DFT results

We ran r²SCAN + T-matrix and Boltzmann transport on an Au dopant on a Ga site (Au_Ga) in zinc blende GaAs (F4̄3m) (defect conc. 1E20/cm³, zero charge, 2 unpaired e⁻) (remark: this method missed its lab check; leaves out scattering by the defect's spin or reorientation; rough, as its electronic state depends on the k-points; sensitive to a small gap between the defect's levels) and found that its avg. phonon-defect relaxation rate 1/τ_def (f = 0.5 THz) is 0.48 ns⁻¹, its avg. phonon-defect relaxation rate 1/τ_def (f = 1 THz) is 37 ns⁻¹, its avg. phonon-defect relaxation rate 1/τ_def (f = 1.5 THz) is 170 ns⁻¹, its avg. phonon-defect relaxation rate 1/τ_def (f = 2 THz) is 80 ns⁻¹, its avg. phonon-defect relaxation rate 1/τ_def (f = 3 THz) is 60 ns⁻¹ and its avg. phonon-defect relaxation rate 1/τ_def (f = 4 THz) is 56 ns⁻¹.

When the reaction Ge-H* + WF6 → Ge-WF5* + HF (ligand exchange on a hydrogen-ended surface) on H-terminated Ge(111) with one H per top-layer Ge atom (1.25 nm² supercell) is calculated with transition-state theory on r²SCAN+rVV10 (remark: not checked against measurements), the base-10 logarithm of the per-site rate (s⁻¹, per free site) of barrier crossing from the gas at 1 Torr and 100 °C is -16.7, the base-10 logarithm of the per-site rate (s⁻¹, per free site) of barrier crossing from the gas at 1 Torr and 200 °C is -12.8, the base-10 logarithm of the per-site rate (s⁻¹, per free site) of barrier crossing from the gas at 1 Torr and 300 °C is -10.2, the base-10 logarithm of the per-site rate (s⁻¹, per free site) of barrier crossing from the gas at 1 Torr and 400 °C is -8.4, the log10 of the surface reaction rate constant in s⁻¹, starting from the adsorbed state, at 100 °C is -9.6 and the log10 of the surface reaction rate constant in s⁻¹, starting from the adsorbed state, at 200 °C is -5.1.